Calculated properties

Formula	Symmetry	Theory	Shear modulus of elasticity [GPa]	E [GPa]
Cs3MgCl5	I4/mcm	r²SCAN+rVV10	9	24
LaTa5O14	Pmma	r2SCAN	86	229
NbBBi	Cmcm	r2SCAN	26	67
Sr4Sb6O19	I41/amd	r2SCAN	85	211
Mg4Mo3O12	Pnma	r²SCAN+U	53	134
Sc2InN	P6_3/mmc	PBEsol	73	179
Cs2Sc4O7	C2/m	r²SCAN+rVV10	45	116
YTa3O9	Pmc2_1	r2SCAN	80	199